Calculated properties

compound & space group & system & functional & ionization potential [eV] \\
\hline
Y2Cu(SO4)2(TeO3)2 & P-1 & (001) surface, ending in Y over O, from the bulk band edges & HSE06 hybrid DFT & 8.17 \\
W4Gd2O15 & P21/c, no. 14 & (011)-oriented surface, O-terminated, with 2 O beneath, from the bulk band edges & HSE06 hybrid DFT & 8.94 \\
CaBi2O4 & R-3m & (0001) surface, ending in Bi over O, from the bulk band edges & r2SCAN+rVV10 & 4.70 \\
Sc2Se2O10Te & P21/c, no. 14 & (001)-oriented surface, O-terminated, with O, Se and Te beneath, from the bulk band edges & r2SCAN meta-GGA & 7.86 \\